Simulation summary

Crystal	Space group	Case	Functional	Remark	Result
Ba$_4$SrSn$_3$O$_{12}$	#229	V$_\text{O}^{0}$ (next to 1 Sn), 40-atom cell, from the pure elements	PBEsol	-	formation energy E$_f$ -0.22 eV
Ba$_3$Sr$_2$Ca	#65	(100) slab, 16.6 Å film	r²SCAN	-	workfunction 2.45 eV
Sr$_2$Mg$_6$Sn$_3$	#157	Mg$_\text{Sn}^{0}$, 33-atom cell	r2SCAN+rVV10	-	mean density of states in a window of roughly ±0.4 eV centred on E$_F$ 0.341 states/eV per atom
Au2Ag7	P-31m	-	vdW-DF	-	mean density of states in a window of roughly ±0.4 eV centred on E$_F$ 0.245 states/eV per atom
NiGaO$_3$	#148	(001) slab, 8.8 Å film	HSE03	-	theoretical band-gap energy 1.64 eV
MnNiV2O7	C2	-	HSE12	not the ground state; doubtful: it includes the strain energy of another functional's geometry	excess enthalpy over a mechanical mixture of C2/m Ni$_2$V$_2$O$_7$ and C2/m Mn$_2$V$_2$O$_7$ -3.246 meV per atom
Hf$_3$GeN$_2$	#194	Hf$_\text{i}^{0}$, 48-atom cell	optB88-vdW	-	mean density of states in a window of roughly ±0.4 eV centred on E$_F$ 0.338 states/eV per atom
Cd$_2$HgSe$_3$	#146	In$_\text{Cd}$ (site 1 of 2), 1 in 8	HSE06	-	theoretical widest band gap in the vicinity of the Fermi level 0.640 eV; theoretical energy gap between occupied and unoccupied states 0.000 eV
VPt$_4$S$_3$Se$_7$	#8	sheet, 2 layers	r²SCAN	doubtful	ionization potential (IP) 5.24 eV
CaLa$_2$Cu$_3$	#123	Hf$_\text{La}$, 1 in 8	PBEsol	-	mean density of states in a window of roughly ±0.4 eV centred on E$_F$ 0.813 states/eV per atom
KHSe$_3$	#2	(100) slab, 12.6 Å film	LDA	-	theoretical band-gap energy 0.88 eV
Pt$_7$Ag$_2$	#162	Ni$_\text{Pt}$ (next to 6 Ag and 6 Pt), 1 in 21	PBEsol	-	a-axis lattice constant 4.774 Å; c 6.903 Å; average distance from the dopant site to its 12 nearest neighbors 2.743 Å; relative change in mean atomic volume -0.908 %
Ga4P3Sb	I-42m	(100) surface, 5.6 Å film	PBEsol	doubtful: the cells may differ in a second way, such as a distortion that only some of them made, so their differences needn't come from the stated change	workfunction 4.91 eV
Y$_2$Pd$_5$Cu$_5$	#47	Zr$_\text{Y}$ (18-fold site), 1 in 4	r2SCAN+SOC	doubtful: it includes the strain energy of another functional's geometry	substitution energy 1.37 eV
Rh$_2$AgCu$_3$	#123	-	PBEsol	-	volume 13.0 A^3/atom
RbTi$_5$Se$_8$	#12	V$_\text{Ti}^{0}$ (site 3 of 3), 28-atom cell	rev-vdW-DF2	-	mean density of states in a window of roughly ±0.4 eV centred on E$_F$ 0.622 states/eV per atom
TlInF$_3$	#12	(010) slab, 8.7 Å film	r²SCAN	-	ionization potential (IP) 5.68 eV
Ga$_6$N$_3$P$_2$As	#6	-	r²SCAN	-	mean density of states in a window of roughly ±0.4 eV centred on E$_F$ 0.026 states/eV per atom
TiSnS$_3$Se	#6	sheet, 1 layer	r2SCAN+D3(BJ)	-	cleaving energy 0.33 J m⁻²
Pd$_3$Se$_2$	#155	(0001) slab, 7.8 Å film	HSE06	-	theoretical band-gap energy 0.00 eV
MgZn$_6$Se$_5$Te$_2$	#160	Sb$_\text{Zn}$ (site 2 of 6), 1 in 18	r2SCAN+rVV10	doubtful: it includes the strain energy of another functional's geometry	substitution energy 2.63 eV
Al2Ga2NPAs2	C2	-	PET-MAD-S 1.6 (machine-learned potential)	-	volume 18.6 A^3/atom
CaY$_2$HfAs$_4$	#10	V$_\text{As}^{0}$ (next to 2 Ca, 1 Hf and 3 Y), 32-atom cell, from the pure elements	r²SCAN	-	formation energy E$_f$ 3.08 eV
TaS$_2$ (tantalum(IV) sulfide)	-	Bi$_\text{S}$ in a sheet, 1 in 24	LDA	-	mean density of states in a window of roughly ±0.4 eV centred on E$_F$ 0.369 states/eV per atom
Sr$_3$Al$_2$Si$_2$	#71	(010) slab, 11.9 Å film	HSEsol	-	workfunction 3.36 eV
CaCu$_2$As$_2$	#164	Si$_\text{As}$, 1 in 18	LDA	doubtful: it includes the strain energy of another functional's geometry	substitution energy 0.91 eV
SiAs (silicon arsenide)	-	V$_\text{Si}^{0}$ (site 3 of 3) in a sheet, 36-atom cell, As-rich	mBEEF	doubtful: it includes the strain energy of another functional's geometry	formation energy E$_f$ 2.17 eV
LaPd$_4$Al	#65	Hf$_\text{La}$, 1 in 6	PET-OMAD-S (machine-learned potential)	-	substitution energy 1.22 eV
In3AlN4	Pm	-	HSE06	-	a-axis lattice constant 5.535 Å; unit-cell parameter b 3.415 Å; c 11.90 Å
Co$_3$Ag$_2$Cu$_2$	#107	-	PBEsol	-	volume 12.5 A^3/atom
Ta$_5$Ti$_3$C$_8$	#21	-	HISS	-	mean density of states in a window of roughly ±0.4 eV centred on E$_F$ 0.228 states/eV per atom
NbNi2	P63/mmc	(10-10) surface, 12.3 Å film	HSE06	doubtful: it includes the strain energy of another functional's geometry	γ$_{surf}$ 2.27 J m⁻²